According to r²SCAN, CaAgP (space group P-62m) (remark: doubtful: it includes the strain energy of another functional's geometry) has a formation energy from the elements of -0.86 eV/atom.
According to GGA-PBEsol, the titanium vanadium cobalt silicide TiVCo₂Si₂ (space group P2₁/m) (remark: doubtful: it includes the strain energy of another functional's geometry) has a formation energy from the elements of -0.76 eV/atom.
At the SevenNet-l3i5+D3(BJ) (machine-learned potential) level, xenotime-type scandium phosphate shows a formation energy from the elements of -2.97 eV/atom.
At the GGA-PBEsol level, Mg₄SnSiGe₂O₁₂ (space group P1) shows a formation energy from the elements of -2.20 eV/atom.
According to LDA, the tin silicide Sn₇Si (space group I-42m) has a formation energy from the elements of 0.06 eV/atom.
At the GGA-PBEsol level, the lanthanum tantalum oxide LaTa₃O₉ (space group C2/m) shows a formation energy from the elements of -3.11 eV/atom.
At the LDA level, Ti₃Co₂PtGeSi₂ (space group Amm2) (remark: doubtful: it includes the strain energy of another functional's geometry) shows a formation energy from the elements of -0.85 eV/atom.
According to PBE+D3, Cd2SiO4 (space group Pbam) has a formation energy from the elements of -1.87 eV/atom.
According to GGA-PBEsol, W2CrMoO12 (space group P4) has a formation energy from the elements of -1.96 eV/atom.
According to rev-vdW-DF2, HfSnS2Se2 (space group P2/m) has a formation energy from the elements of -0.94 eV/atom.
According to GGA-PBE, Al₆As₃SbP₂ (space group Cm) (remark: doubtful: it includes the strain energy of another functional's geometry) has a formation energy from the elements of -0.47 eV/atom.
According to GGA-PBEsol, the titanium tungsten aluminum carbide TiW₃Al₂C₂ (space group P3m1) has a formation energy from the elements of -0.28 eV/atom.
At the r²SCAN level, Li₄Bi₂NbSbO₁₂ (space group Imm2) (remark: doubtful: it includes the strain energy of another functional's geometry) shows a formation energy from the elements of -1.56 eV/atom.
At the GGA-PBEsol level, the hafnium molybdenum nitride HfMoN₂ (space group P-6m2) shows a formation energy from the elements of -1.10 eV/atom.
At the MACE-MPA-0 (machine-learned potential) level, Sn₃Si₅Ge₄ (space group P31m) shows a formation energy from the elements of 0.10 eV/atom.
At the PET-OMat-S (machine-learned potential) level, Co₄Si₃Ge (space group Im-3m) shows a formation energy from the elements of -0.29 eV/atom.
According to GGA-PBE, yttrium orthoaluminate (YAlO₃) (space group R-3c) (remark: doubtful: it includes the strain energy of another functional's geometry) has a formation energy from the elements of -3.27 eV/atom. Experiment gives YAlO3 (perovskite, Pnma) a formation enthalpy of -1813.4 kJ/mol (298 K).
At the SevenNet-0 (machine-learned potential) level, the magnesium zinc oxide Mg₂ZnO₃ (space group P-3m1) shows a formation energy from the elements of -2.27 eV/atom.
At the GGA-PBE level, Sc₃CuS₃TeSe (space group P-6) shows a formation energy from the elements of -1.12 eV/atom.
At the LDA level, the beryllium mercury zinc sulfide BeHg₃Zn₂S₆ (space group Cm) (remark: doubtful: it includes the strain energy of another functional's geometry) shows a formation energy from the elements of -0.52 eV/atom.
According to PBE+D4, Rb4SrMgZn2F12 (space group I4/mmm) has a formation energy from the elements of -2.94 eV/atom.
At the revTPSS level, the hafnium zirconium titanium nitride Hf₂ZrTiN₄ (space group Pmmm) (remark: doubtful: it includes the strain energy of another functional's geometry) shows a formation energy from the elements of -1.84 eV/atom.
At the revPBE level, rock-salt tantalum carbide (remark: doubtful: it includes the strain energy of another functional's geometry) shows a formation energy from the elements of -0.63 eV/atom. In experiments on it, the formation enthalpy is -144.1 kJ/mol (298 K).
At the PET-OMat-S (machine-learned potential) level, PbGeCSi (space group R3m) shows a formation energy from the elements of 0.57 eV/atom.